Calculated properties

r2SCAN+U predicts that FrVOF3 (space group Pbam) has a V 3d orbital occupancy per atom of 2.9, an occupied V 3d band center relative to the valence band maximum of -3.21 eV, an O 2p orbital occupancy per atom of 4.6, an occupied O 2p band center relative to the valence band maximum of -3.04 eV, a F 2p orbital occupancy per atom of 5.7 and an occupied F 2p band center relative to the valence band maximum of -4.37 eV.